{"compound": "a C vacancy near the interface of SiO2 on 4H-SiC(1-100)", "system": "5.6 Å into the 4H-SiC from interface 1, at a site bonded to 4 Si", "method": "r²SCAN", "remark": "one site in one model; the same calculation in HSE06 missed its lab check", "trap energy ET − EV for the +2/+1 transition, with EV of 4H-SiC [eV]": 1.08, "trap energy ET − EV for the +1/0 transition, with EV of 4H-SiC [eV]": 1.41}
{"compound": "V_O near the Al₂O₃/4H-SiC(0001) interface", "system": "Al₂O₃/4H-SiC interface #1 (Si-face, (0001)), 5.4 Å on the amorphous Al₂O₃ side, bonded to 3 Al", "method": "r²SCAN", "remark": "one site in one model; a metastable level in HSE06; includes a wider rearrangement of the stack; a lower structure may be missing; the same calculation in HSE06 missed its lab check", "trap energy ET − EV for the +2/+1 transition, with EV of 4H-SiC [eV]": 0.07}